Within r²SCAN, FeBeAl in C2 is found to have a theoretical density of 4.56 g cm⁻³, a cohesive energy Ec of 4.10 eV per atom and a DOS at EF of 0.373 per eV per atom.
Heusler MnPd2Ge was studied in r²SCAN, where its theoretical density equals 9.55 g cm⁻³, its decomposition energy ΔEd (compound minus competing phases) equals 63 meV atom⁻¹, its cohesive energy Ec equals 4.25 eV per atom and its DOS at EF equals 0.41 per eV per atom.
Within r²SCAN, NbO5As in No. 85 is found to have a theoretical density of 4.67 g cm⁻³, a decomposition energy ΔEd (compound minus competing phases) of -49 meV atom⁻¹ and a cohesive energy Ec of 5.47 eV per atom.
Within r²SCAN, ZrV2O7 in Pa-3 is found to have a theoretical density of 2.86 g cm⁻³, a decomposition energy ΔEd (compound minus competing phases) of -35 meV atom⁻¹ and a cohesive energy Ec of 6.38 eV per atom. Experimentally, it has a density of 3.0223 g/cm³ (cubic, ceramic, 300 K, XRD Rietveld refinement).
CoCrSi2 in No. 4 was studied in r²SCAN, where its theoretical density equals 6.14 g cm⁻³, its decomposition energy ΔEd (compound minus competing phases) equals 91 meV atom⁻¹, its cohesive energy Ec equals 4.66 eV per atom and its DOS at EF equals 0.42 per eV per atom.
Within r²SCAN, CuBF4 in I-4 is found to have a theoretical density of 3.36 g cm⁻³, a decomposition energy ΔEd (compound minus competing phases) of 103 meV atom⁻¹ and a cohesive energy Ec of 4.60 eV per atom.
Within r²SCAN, Al4HfSi2C6 in No. 164 is found to have a theoretical density of 4.70 g cm⁻³, a decomposition energy ΔEd (compound minus competing phases) of 71 meV atom⁻¹ and a cohesive energy Ec of 6.14 eV per atom.
Zr2TlLiS4 in No. 166 was studied in r²SCAN, where its theoretical density equals 5.16 g cm⁻³, its decomposition energy ΔEd (compound minus competing phases) equals 24 meV atom⁻¹, its cohesive energy Ec equals 4.91 eV per atom and its DOS at EF equals 0.43 per eV per atom.
Co3CaAs8O16 in No. 10 was studied in r2SCAN+U, where its theoretical density equals 4.26 g cm⁻³ and its decomposition energy ΔEd (compound minus competing phases) equals 30 meV atom⁻¹.
Within r²SCAN, Al12Zr in No. 148 is found to have a theoretical density of 3.20 g cm⁻³, a decomposition energy ΔEd (compound minus competing phases) of 76 meV atom⁻¹, a cohesive energy Ec of 3.84 eV per atom and a DOS at EF of 0.44 per eV per atom.
Within r²SCAN, Ir7Co2Mn in No. 6 is found to have a theoretical density of 18.55 g cm⁻³, a decomposition energy ΔEd (compound minus competing phases) of 50 meV atom⁻¹, a cohesive energy Ec of 6.32 eV per atom and a DOS at EF of 0.85 per eV per atom.
Within r2SCAN+rVV10, Pt6YTb in No. 225 is found to have a theoretical density of 17.30 g cm⁻³, a decomposition energy ΔEd (compound minus competing phases) of 0 meV atom⁻¹ and a DOS at EF of 0.72 per eV per atom.